{"formula": "RbFeS2O8", "sg": "P-3", "case": "neutral Fe-on-S antisite defect (Fe(S)), 36-atom cell, from the pure elements", "xc": "HSE06", "remark": "not the ground state; doubtful: it includes the strain energy of another functional's geometry", "ΔE_f [eV]": 4.7}
{"formula": "Ca2TiPt3Si4", "sg": "P-4m2", "case": "neutral Ca-site vacancy (V(Ca)), 30-atom cell, from the pure elements", "xc": "SevenNet-0 (machine-learned potential)", "ΔE_f [eV]": 2.9}
{"formula": "PtPdCu6", "sg": "P4/mmm", "case": "neutral Pd-on-Cu antisite defect (Pd(Cu)) (next to 8 Cu, 2 Pd and 2 Pt), 32-atom cell, from the pure elements", "xc": "r2SCAN", "ΔE_f [eV]": 0.2}
{"formula": "Nb5Pt3O", "sg": "P6_3/mcm", "case": "neutral O-site vacancy (V(O)), 36-atom cell, from the pure elements", "xc": "LDA", "remark": "doubtful: it includes the strain energy of another functional's geometry", "ΔE_f [eV]": 4.8}